Calculated properties

an As dangling bond (backed by one As, one Ga and one In) near the interface of Al2O3 on As-terminated In0.5Ga0.5As(001), 1.4 Å into the In0.5Ga0.5As from interface 2, the lower As-terminated (001) face of In0.5Ga0.5As against Al2O3, total charge 0, reaction: among the atoms of As• + H2O, a step that breaks O-H and forms As-H by HISS (remark: one path at one site in one model; not checked against measurements) → energy of the final state relative to the neutral dangling bond alone and H2O in the gas -0.93 eV